Simulation summary

Within DFT-r2SCAN, intermetallic V3W6Mo2 (C2/m, No. 12) is found to have a distance between nearest molybdenum atoms of 2.65 Å, a shortest V–W distance of 2.67 Å, a shortest V–Mo distance of 2.68 Å and a distance between nearest tungsten atoms of 2.68 Å.
Within r²SCAN+rVV10, C9H9ClO3 (P2_1, No. 4) is found to have a second-order elastic constant C44 of 4.1 GPa, a second-order elastic constant C55 of 10.1 GPa, a second-order elastic constant C66 of 4.3 GPa, a second-order elastic constant C15 of 1.4 GPa, a second-order elastic constant C25 of -3.3 GPa and a second-order elastic constant C35 of 2.7 GPa.